DFT results

formula	symmetry	functional	result	measured
vacancy-ordered double perovskite Cs2PtCl6	Fm-3m, cubic	r2SCAN+rVV10	magnetization M 0.00 μ_B/atom	-
Zn2SiS4	Pmn21	HSE	calculated smallest direct gap 4.36 eV	-
Ca7Fe2O10	R-3m	r2SCAN+U+rVV10	ρ 3.66 g/cm3; energy relative to the most stable decomposition products 34 meV atom⁻¹	-
SrHfO3	R-3c	DD-r2SCANH with spin-orbit coupling	calculated electronic band gap 6.80 eV	SrHfO3 (cubic perovskite, Pm-3m): band gap = 6.1 eV